compound	case	theory	remark	result
monoclinic HfO2(001) after amination to coverages of 3.8 nm⁻² bridging NH2 and 3.8 nm⁻² bridging OH	reaction N-H* + RuO4 → N-RuO3(OH)* (with one of the surface's N pulled off it and onto the Ru in the product's settled form), 1.06 nm² supercell	HSE06-D3(BJ)//r2SCAN+rVV10	r2SCAN+rVV10 missed its lab check on barriers; includes a rearrangement of the surface; the slab has a lower form	activation barrier (from the adsorbed state) 1.32 eV
methylated amorphous SiO2 with 2.8 × 10¹⁴ Si-CH3/cm² and 1.4 × 10¹⁴ OH/cm² (SiOCH model)	reaction O-[C3H9Si]* + NiCp2 → O-Ni(C5H5)* + [C3H9Si]C5H5 (NiCp2 = bis(cyclopentadienyl)nickel) at a full inhibitor layer of (dimethylamino)trimethylsilane (bound by SiMe3(NMe2) + H* → SiC3H9* + C2H7N; 0.7 per nm²), 1.45 nm² supercell, gas pressure 10 Pa	transition-state theory on rev-vdW-DF2//r2SCAN+rVV10	not checked against measurements; an unconfirmed saddle; its electronic state is in doubt; one patch of a glass that a learned potential made; the separated products may be too high; the slab may have a lower form; with estimated vibrations	log10 of the net rate per site in s⁻¹, ignoring competing reactions (150 °C) -26.8; log10 of the net rate per site in s⁻¹, ignoring competing reactions (250 °C) -21.7; log10 of the net rate per site in s⁻¹, ignoring competing reactions (350 °C) -18.2
bare TiN(100)	full inhibitor layer of 1-hexene (bound by BuCHCH2 → C6H11* + ½ H2), 1.78 nm² cell, 3.4 molecules per nm²	r2SCAN+rVV10	its electronic state is in doubt; the full layer is unfavourable at 200 °C and 100 Pa; this layer may not form	diameter of the widest opening once the most weakly held molecule is removed 1.9 Å; fraction of the surface covered by the molecules' van der Waals spheres 0.97; diameter of the widest opening 0.5 Å; mean height of the molecules' top atoms above the surface 6.2 Å
bare (0001) face of ruthenium	reaction [C4H9S]* + TiBr4 → Br* + [C4H9S]TiBr3 at a full inhibitor layer of butanethiol (bound by BuSH → C4H9S* + ½ H2; 5.7 per nm²), less one molecule per cell,, 1.57 nm² supercell, gas pressure 10 Pa	transition-state theory on optB88-vdW//r2SCAN+rVV10	not checked against measurements; from a constrained structure, not a true saddle; the adsorbed precursor is ionized, so this holds only at about one per cell; the products lie above the transition state; the top may be a constrained point on the way into the layer; with estimated vibrations	Arrhenius activation energy of the reaction from the adsorbed state (400 °C) 0.90 eV; log10 of the rate constant of the reaction from the adsorbed state in s⁻¹ (400 °C) 6.1
bare (110) face of tungsten	reaction Y(MeCp)3 → C18H20Y* + H* (by C-H scission; Y(MeCp)3 = tris(methylcyclopentadienyl)yttrium) at a full inhibitor layer of aniline (bound by aniline → C6H6N* + ½ H2; 2.7 per nm²), less one molecule per cell,, 1.48 nm² supercell	r2SCAN+rVV10	an unconfirmed saddle	Bader charge of the reacting W atom at the transition state 0.23 e; Bader charge of the reacting C atom at the transition state -0.40 e; Bader charge of the reacting H atom at the transition state -0.13 e
bare (111) face of copper	reaction Hf(MeCp)2Me2 → Hf(MeCp)2Me* + Me* (Hf(MeCp)2Me2 = dimethylbis(methylcyclopentadienyl)hafnium) at a full inhibitor layer of butanethiol (bound by BuSH → C4H9S* + ½ H2; 6.1 per nm²), less one molecule per cell,, 1.48 nm² supercell, gas pressure 10 Pa	transition-state theory on r2SCAN+rVV10	not checked against measurements; a higher saddle may lie on the way; a product has no bond to the surface, and might desorb; a surface atom is drawn up, over an unknown barrier; from a constrained structure, not a true saddle; its electronic state is in doubt; the inhibitors move aside, over an unknown barrier; the product can fall back, so it assumes a further step that takes 1 s; with estimated vibrations	log10 of the net rate per site in s⁻¹, ignoring competing reactions (150 °C) -36.0; log10 of the net rate per site in s⁻¹, ignoring competing reactions (250 °C) -30.7; log10 of the net rate per site in s⁻¹, ignoring competing reactions (350 °C) -28.0